Calculated properties

compound  space group  functional  reflectivity (450 nm) [%]  reflectivity (550 nm) [%]  reflectivity (633 nm) [%]  reflectivity (650 nm) [%]
ScHfAg6  Pmm2  r²SCAN  44  53  56  56
ScMgPdAg  F-43m  r²SCAN  40  43  57  59
NiV2Se6  C2/m  r²SCAN+rVV10  42  40  43  44
HfAu5  Cmmm  r²SCAN  41  44  54  55
TmPtAl  Pnma  r²SCAN  50  50  56  56
ScFeNiSi2  I-4m2  r²SCAN  39  46  49  49
La6NiGa2  P-62m  r²SCAN  62  63  67  66
MnFe2Zn  P4/mmm  r²SCAN  53  57  58  58